{"compound": "non-crystalline InGaZnO4", "system": "In atom (with a share of the trapped electrons; neighbours O at 2.12, 2.14 and 2.17 Å; nearest metal Zn at 2.62 Å; 2.55 Å from the defect) at interstitial H (charge -1; as a hydroxyl; nearest metals In at 2.6 Å, Zn at 2.6 Å, Ga at 2.7 Å, Ga at 2.8 Å and In at 3.0 Å)", "method": "DFT-r2SCAN", "remark": "such values missed their lab check, which had only other elements; a learned potential made the glass; metals trap two of the electrons, and in HSE06 such forms are almost never as stable as charge +1; includes a lasting rearrangement of the glass", "¹¹⁵In NMR quadrupolar coupling parameter C_Q [MHz]": -367, "quadrupole asymmetry parameter η": 0.45}
{"compound": "amorphous In-Ga-Zn oxide (In:Ga:Zn = 5:1:3)", "system": "In atom (bonded to 6 O at 2.09 to 2.23 Å), defect-free, quenched sample 3", "method": "LAK on r2SCAN geometries", "remark": "such values missed their lab check, which had only other elements; a learned potential made the glass", "¹¹⁵In NMR quadrupolar coupling parameter C_Q [MHz]": 149}
{"compound": "In-Ga-Zn oxide (amorphous, 3:1:2 metal atomic ratio)", "system": "In atom (bonded to 6 O; 3.51 Å from the defect) at an O vacancy holding two H (charge 0; as two H on metals; the missing O was bonded to 4 In; nearest metals In at 1.9 Å, In at 2.2 Å, In at 2.4 Å, In at 2.4 Å and Ga at 3.4 Å)", "method": "HSE06 on r2SCAN geometries", "remark": "such values missed their lab check, which had only other elements; a learned potential made the glass", "¹¹⁵In NMR quadrupolar coupling parameter C_Q [MHz]": -261}
{"compound": "amorphous InGaO_x (In/Ga = 1/2)", "system": "In atom (with a share of the trapped electrons; neighbours O at 2.13, 2.15 and 2.36 Å; nearest metal Ga at 2.79 Å; 1.96 Å from the defect) at an O vacancy holding one H (charge -1; as H on metal; the missing O was bonded to 2 In and 1 Ga; nearest metals Ga at 1.5 Å, In at 2.0 Å, In at 2.4 Å, Ga at 3.0 Å and Ga at 3.4 Å)", "method": "LAK on r2SCAN geometries", "remark": "such values missed their lab check, which had only other elements; a learned potential made the glass; metals trap two of the electrons, and in HSE06 such forms are almost never as stable as charge +1; the sign means little, as η is near 1", "¹¹⁵In NMR quadrupolar coupling parameter C_Q [MHz]": -403, "quadrupole asymmetry parameter η": 0.95}